Computed values

compound; space group; method; result
Al₂Am₆SiS₁₄; P3; DFT-r2SCAN; centre of gravity of the occupied S 3p states with respect to the top of the valence band -2.68 eV
Sc₆CP₂Se₃; C2/m; DFT-r2SCAN; average volume per atom 18.6 Å3/atom